First-principles data

alpha-KHF2 (space group I4/mcm), (100) surface, 8.4 Å film by r²SCAN => E_vac − E_CBM 0.9 eV